First-principles data

According to hybrid DFT (HSE06), interstitial-type O defect near the boundary of non-crystalline HfO2 on non-crystalline InGaZnO4 (6.9 Å into the amorphous InGaZnO4 from interface 2, bonded to 1 In + 1 O + 1 Zn at charge 0, bonded to 1 Ga + 3 Zn at charge -2) (remark: one site in one model; the defect moves or rebonds away from this site; its depth differs with its charge) has a M_tot (spin) for charge state -2 of 0.00 μB, a nearest-neighbor distance of the O atom, to Ga, charge state -2 of 1.926 angstrom and an IAO charge of the O atom, charge state -2 of -1.12 e.
At the hybrid DFT (HSE06) level, a regular As-As bond with added Cl near the interface of Al2O3 on As-terminated In0.5Ga0.5As(001) (1.2 Å into the In0.5Ga0.5As from interface 1, the upper As-terminated (001) face of In0.5Ga0.5As against Al2O3) (remark: one site in one model; the passivant doesn't stay bonded at the defect) shows a M_tot (spin) for charge state -1 of 0.00 μB, a nearest-neighbor distance of the Cl atom, to Al, charge state -1 of 2.183 angstrom and an IAO charge of the Cl atom, charge state -1 of -0.30 e.
According to hybrid DFT (HSE06), interstitial O near the interface of amorphous HfO2 on amorphous InGa3Zn2O8 (0.1 Å into the amorphous HfO2 from interface 2, bonded to 1 Hf + 2 O at charge +2, bonded to 2 Hf + 1 In at charge -2) (remark: one site in one model) has a M_tot (spin) for charge state -2 of 0.00 μB, a nearest-neighbor distance of the O atom, to Hf, charge state -2 of 2.071 angstrom and an IAO charge of the O atom, charge state -2 of -0.80 e.
At the hybrid DFT (HSE06) level, a threefold-coordinated Si defect (bonded to three Si) to which H is added, near the interface of HfSiO4 on (001)-oriented Si (0.7 Å into the Si from interface 1, the upper (001) face of Si against HfSiO4) (remark: one site in one model) shows a M_tot (spin) for charge state 0 of 0.00 μB.
According to hybrid DFT (HSE06), a Ge vacancy near the interface of SiO2 on Si0.75Ge0.25(110) strained to Si (8.7 Å into the Si0.75Ge0.25 from interface 1, at a site bonded to 2 Ge + 2 Si) (remark: one site in one model) has a M_tot (spin) for charge state +1 of 1 μB, a minimum germanium–germanium separation across the vacancy in the +1 charge state of 3.29 angstrom and a Hirshfeld spin on the main spin-bearing atom, Si, q = +1 of 0.45 μB.
According to hybrid DFT (HSE06), interstitial Si near the interface of SiO2 on Si(001) (model 3) (2.3 Å into the amorphous SiO2 from interface 1, bonded to 2 O + 2 Si at charge +2, bonded to 3 Si at charge -2) (remark: one site in one model; the defect moves or rebonds away from this site) has a M_tot (spin) for charge state 0 of 0.00 μB, a nearest-neighbor distance of the Si atom, to O, charge state 0 of 1.621 angstrom and an IAO charge of the Si atom, charge state 0 of 0.52 e.
At the hybrid DFT (HSE06) level, missing O atom with H added, near the boundary of amorphous La2O3 on amorphous SiO2 (3.1 Å into the amorphous La2O3 from interface 1) (remark: one site in one model) shows a M_tot (spin) for charge state 0 of 1 μB, a nearest-neighbor distance of the H atom, to La, charge state 0 of 2.355 angstrom, an IAO charge of the H atom, charge state 0 of -0.31 e and a Hirshfeld spin on the main spin-bearing atom, La, q = 0 of 0.20 μB.
At the hybrid DFT (HSE06) level, an As vacancy decorated with 2 H near the interface of Al2O3 on an Ga-terminated GaAs(001) substrate (1.7 Å into the GaAs from interface 1, the upper cation-terminated (001) face of GaAs against Al2O3) (remark: one site in one model) shows a M_tot (spin) for charge state -1 of 0.00 μB.
At the hybrid DFT (HSE06) level, a dangling O bond (one Ge back-bond) in the near-interface region of GeO2 on Ge(110) (1.6 Å into the amorphous GeO2 from interface 1) (remark: one site in one model) shows a M_tot (spin) for charge state -1 of 0.00 μB, a nearest-neighbor distance of the O atom, to Ge, charge state -1 of 1.726 angstrom and an IAO charge of the O atom, charge state -1 of -0.85 e.
According to hybrid DFT (HSE06), interstitial H near the interface of nitrided SiO2 on 4H-SiC(11-20) (3.7 Å into the 4H-SiC from interface 1, bonded to 1 C + 1 Si at charge +1, bonded to 3 Si at charge -1) (remark: one site in one model) has a M_tot (spin) for charge state -1 of 0.00 μB, a nearest-neighbor distance of the H atom, to Si, charge state -1 of 1.748 angstrom and an IAO charge of the H atom, charge state -1 of -0.29 e.
According to HSE06+D3(BJ), an O vacancy decorated with 2 H atoms in the interfacial region of amorphous HfO2 on monolayer MoS2 (1.1 Å into the amorphous HfO2 from interface 1) (remark: one site in one model) has a M_tot (spin) for charge state +2 of 0.00 μB.
According to hybrid DFT (HSE06), C_O with added H near the a-SiO2/a-InGaZnO4 interface (1.2 Å into the amorphous SiO2 from interface 1) (remark: one site in one model; its depth differs with its charge) has a M_tot (spin) for charge state +1 of 0.00 μB.